formula & system & theory & remark & result \\
\hline
bare molybdenum(110) & reaction [O]* + Mo(cht)(CO)3 → [O]Mo(cht)(CO)2* + CO (Mo(cht)(CO)3 = tricarbonyl(cycloheptatriene)molybdenum) at a full inhibitor layer of acetic acid (bound by AcOH → C2H3O* + O* + ½ H2; 3.9 per nm²), A = 1.54 nm², P = 10 Pa & transition-state theory on r2SCAN+rVV10 & not checked against measurements; from a constrained structure, not a true saddle; with estimated vibrations & activation energy for reaction out of the adsorbed state from the Arrhenius equation at 250 °C 1.07 eV; log10(A / s⁻¹) for the reaction from the adsorbed state at 250 °C 9.7; log10(k/s⁻¹) from the adsorbed state at 250 °C -0.6; lg of the reactive collision probability at the surface at 250 °C -12.7 \\
methyl-functionalized amorphous SiO₂ (model of SiOCH) with 2.8 Si-CH₃/nm² and 1.4 OH/nm² & reaction O-H* + Si(NCO)4 → O-Si(NCO)3* + HNCO, A = 1.45 nm², P = 10 Pa & transition-state theory on ωB97M-V//r2SCAN+rVV10 & r2SCAN+rVV10 missed its lab check on sticking probabilities; one patch of a glass that a learned potential made; the slab may have a lower form & activation energy for reaction out of the adsorbed state from the Arrhenius equation at 250 °C 1.48 eV; log10(k/s⁻¹) from the adsorbed state at 250 °C -1.5; lg(k_rev/s⁻¹), T = 250 °C -5.4; lg of the reactive collision probability at the surface at 250 °C -12.6 \\
bare tungsten(110) & reaction SiH3(NSi2H6) → SiH2(NSi2H6)* + H* at a full inhibitor layer of aniline (bound by aniline → C6H6N* + ½ H2; 2.7 per nm²), A = 1.48 nm², P = 10 Pa & transition-state theory on r2SCAN+rVV10 & not checked against measurements; from a constrained structure, not a true saddle; the inhibitors move aside, over an unknown barrier; the rate leaves out the wait in a deeper state, so may be far too fast; the top may be a constrained point on the way into the layer; with estimated vibrations & activation energy for reaction out of the adsorbed state from the Arrhenius equation at 250 °C 0.34 eV; log10(A / s⁻¹) for the reaction from the adsorbed state at 250 °C 12.1; log10(k/s⁻¹) from the adsorbed state at 250 °C 8.8; lg(k_rev/s⁻¹), T = 250 °C -6.1; lg of the reactive collision probability at the surface at 250 °C -2.2 \\
bare ruthenium(0001) & reaction Ru(EtCp)2 → C14H17Ru* + H* (by C-H scission; Ru(EtCp)2 = bis(ethylcyclopentadienyl)ruthenium) at a full inhibitor layer of (3-aminopropyl)triethoxysilane (bound by APTES → SiC9H22NO3* + ½ H2; 1.3 per nm²), less one molecule per cell,, A = 1.57 nm², P = 10 Pa & transition-state theory on r2SCAN+rVV10 & not checked against measurements; a higher saddle may lie on the way; with estimated vibrations & activation energy for reaction out of the adsorbed state from the Arrhenius equation at 250 °C 0.23 eV; log10(A / s⁻¹) for the reaction from the adsorbed state at 250 °C 13.1; log10(k/s⁻¹) from the adsorbed state at 250 °C 10.9; lg(k_rev/s⁻¹), T = 250 °C 7.0; lg of the reactive collision probability at the surface at 250 °C 0.0 \\
amorphous Ta₂O₅ surface with 4.7 OH per nm², after ligand-exchange chemisorption O-H* + Ru(dmpd)2 → O-Ru(dmpd)* + Hdmpd & reaction Ru(dmpd)* + H2 → RuH* + Hdmpd, A = 1.27 nm², P = 10 Pa & transition-state theory on optB88-vdW//r2SCAN+rVV10 & not checked against measurements; one patch of a glass that a learned potential made; the precursor's own reaction is doubtful; the reference surface relaxed to a lower form; the saddle covers only part of the step; the slab has a lower form & activation energy for reaction out of the adsorbed state from the Arrhenius equation at 250 °C 0.23 eV; log10(k/s⁻¹) from the adsorbed state at 250 °C 10.3; lg(k_rev/s⁻¹), T = 250 °C 12.8; base-10 logarithm of the per-site forward rate in s⁻¹ at 250 °C, assuming no reverse reaction 2.2 \\
bare Cu(111) & reaction Ru(PhEt)(Et-chd) → Ru(Et-chd)* + PhEt* (Ru(PhEt)(Et-chd) = (1-ethyl-1,4-cyclohexadiene)(ethylbenzene)ruthenium) at a full inhibitor layer of butanethiol (bound by BuSH → C4H9S* + ½ H2; 6.1 per nm²), 1.48 nm² cell, gas at 10 Pa & transition-state theory on r2SCAN+rVV10 & not checked against measurements; a surface atom is drawn up, over an unknown barrier; from a constrained structure, not a true saddle; its electronic state is in doubt; the top may be a constrained point on the way into the layer; with estimated vibrations & activation energy for reaction out of the adsorbed state from the Arrhenius equation at 250 °C 3.96 eV; log10(A / s⁻¹) for the reaction from the adsorbed state at 250 °C 15.9; log10(k/s⁻¹) from the adsorbed state at 250 °C -22.3; lg of the reactive collision probability at the surface at 250 °C -36.8 \\
hydroxylated monoclinic ZrO₂(1̄11) (4.5 bridging OH per nm²) bearing the product of O-H* + MoOCl₄ → O-MoOCl₃* + HCl & reaction MoOCl3* + H2 → MoHOCl2* + HCl, A = 1.33 nm², P = 10 Pa & transition-state theory on r2SCAN+rVV10 & not checked against measurements & activation energy for reaction out of the adsorbed state from the Arrhenius equation at 250 °C 1.27 eV; log10(A / s⁻¹) for the reaction from the adsorbed state at 250 °C 11.5; log10(k/s⁻¹) from the adsorbed state at 250 °C -0.7; lg(k_rev/s⁻¹), T = 250 °C 10.9; lg of the reactive collision probability at the surface at 250 °C -13.8 \\
a-Si₃N₄ slab terminated by NH₂ (4.3 nm⁻²) and NH (4.3 nm⁻²) & reaction N-H* + Ru(EtCp)2 → N-Ru(EtCp)* + EtCpH (Ru(EtCp)2 = bis(ethylcyclopentadienyl)ruthenium) at a full inhibitor layer of (3-aminopropyl)triethoxysilane (bound by APTES → SiC9H22NO3* + H*; 1.7 per nm²), A = 1.16 nm², P = 10 Pa & transition-state theory on rev-vdW-DF2//r2SCAN+rVV10 & not checked against measurements; an unconfirmed saddle; its edge-sharing tetrahedra may be unusually reactive; one patch of a glass that a learned potential made; the reference layer relaxed to a lower form; the slab has a lower form; with estimated vibrations & activation energy for reaction out of the adsorbed state from the Arrhenius equation at 250 °C 2.63 eV; log10(k/s⁻¹) from the adsorbed state at 250 °C -12.4; lg(k_rev/s⁻¹), T = 250 °C 11.1; lg of the reactive collision probability at the surface at 250 °C -24.2 \\